{"compound": "tetragonal ZrSiO4", "space_group": "I41/amd", "system": "P at the Zr position (P_Zr)", "method": "G₀W₀@r2SCAN + r2SCAN relaxation energies", "remark": "the host's gap may be too narrow; not converged with the cell's size; not checked against measurements", "(+/−) CTL above the VBM [eV]": 2.93}